When intermetallic Nb3Zn2 [No. 139] is calculated with GGA-PBEsol, the ρλ perpendicular to the c-axis is 9.864 10⁻¹⁶ Ω m², the ρλ product along [001] is 10.59 10⁻¹⁶ Ω m² and the polycrystalline Poisson's ratio ν (Hill average) is 0.426.

When intermetallic PdCuZn2 [No. 123] is calculated with r²SCAN, the ρλ perpendicular to the c-axis is 8.044 10⁻¹⁶ Ω m² and the ρλ product along [001] is 8.088 10⁻¹⁶ Ω m².

When intermetallic AuAg2Zn [No. 119] is calculated with r²SCAN, the ρλ perpendicular to the c-axis is 8.826 10⁻¹⁶ Ω m² and the ρλ product along [001] is 7.988 10⁻¹⁶ Ω m².

When SrPd2Ga [R-3m] is calculated with r²SCAN, the ρλ perpendicular to the c-axis is 8.999 10⁻¹⁶ Ω m² and the ρλ product along [001] is 38.00 10⁻¹⁶ Ω m².